Computed values

We ran revPBE+D3(BJ) on MgZnSSe(11-20) in P3m1 (t_film = 12.1 Å) and found that its VBM depth below vacuum is 6.0 eV.

When Zn at a substitutional site in fcc Cu (1 out of 27) is calculated with DFT-PBEsol, the density of states within about 0.4 eV of the Fermi energy is 0.311 states/eV per atom.

We ran hybrid DFT (HSE06) on a free-standing 2D crystal of Sb2SeTe2 in R-3m (2 layers thick) and found that its E_vac − E_CBM is 4.7 eV.

When a neutral Si-site vacancy (next to 1 Mo, 5 Si, 3 Ta and 1 W) in tantalum tungsten molybdenum silicide TaWMoSi6 in Fmm2 (27-atom cell, chemical potentials of the pure elements) is calculated with DFT-PBEsol, the ΔEf is 3.2 eV.

When Li5Cl3Br2(11-20) in R-3m (t_film = 7.2 Å) is calculated with DFT-PBE, the VBM depth below vacuum is 6.6 eV.

We ran DFT-PBEsol on Zr substituting for Bi in a sheet of BiSbSe3 (1 in 7) (remark: doubtful) and found that its electron work function is 4.3 eV.

When Sc3HfZr2FeTe2 in Pm is calculated with MACE-MPA-0 (machine-learned potential), the atomic volume is 22 Å^3/atom.

Measurements on SiC (6H, P63mc) find a work function of 4.7 eV (300 K, n-type). When SiC(0 1 0) in Cm (t_film = 8.4 Å) is calculated with DFT-PBE, the electron work function is 4.9 eV.

We ran DFT-PBEsol on a neutral O vacancy (site 1 of 2) in SrTiO3 in Amm2 (40-atom cell, from the pure elements) and found that its ΔEf is 5.3 eV.

When a (001) slab of Si2C3 (~8 Å thick, outermost Si replaced by Sn) is calculated with revPBE, the electron work function is 3.8 eV.

We ran DFT (LDA) on a neutral Li-site vacancy in LiGaSiO4 in C2/m (28 atoms/cell) (remark: doubtful: the moment doesn't fit the electron count, so bands are partly filled on this k-mesh) and found that its calculated largest eigenvalue gap in the neighborhood of the Fermi level is 3.428 eV and its calculated E_LUMO − E_HOMO is 0.000 eV.

We ran SevenNet-0 (machine-learned potential) on GaAlNAs(11-20) in P3m1 (t_film = 3.6 Å) and found that its E_surf is 0.1 J/m^2.